Computed values

According to HSEsol, TiNb$_{2}$Ga (P4$_{2}$/mmc) (lattice parameters set to TiNb$_{2}$Sn values) has a calculated electronic band gap of 0.00 eV.
At the PBEsol level, InAlO$_{3}$ (R$\bar{3}$) shows an effective mass of electrons of 0.27 m_0.